Hf2CoPtGe2 [P3m1] / MACE-MPA-0 (machine-learned potential) / C44: 78.97 GPa / Poisson's ratio (Voigt–Reuss–Hill average): 0.306 / polycrystalline longitudinal elastic wave velocity vl: 4.351 km/s / S-wave velocity of the polycrystalline material: 2.298 km/s / Debye temperature (elastic): 298.2 K